Simulation summary

According to r2SCAN with semicore states, an O atom (bonded to 2 In and 2 Ga at 1.87 to 2.38 Å) in InGaZnO4 with an amorphous structure (pristine, quenched model 8) (remark: such values missed their lab check; a learned potential made the glass; the sign means little, as η is near 1) has a quadrupole coupling C_Q of ¹⁷O of 1.77 MHz.